DFT results

the reaction Ru(EtCp)2* + H* → Ru(EtCp)* + EtCpH* on Ru(0001) precovered with 10.1 H per nm² (1.59 nm² cell, EtCpH: 1-ethylcyclopentadiene) was studied in harmonic transition-state theory on RPBE//rev-vdW-DF2 (remark: the search may have missed a lower arrangement of the layer; the path may rise further; only an estimate, as no saddle converged; may be too fast, as any rise to the separated fragments isn't counted), where its log10 of the forward rate constant in s⁻¹ (200 °C, per site at unit coverages) equals -0.1, its log10 of the forward rate constant in s⁻¹ (300 °C, per site at unit coverages) equals 2.1 and its log10 of the forward rate constant in s⁻¹ (400 °C, per site at unit coverages) equals 3.7.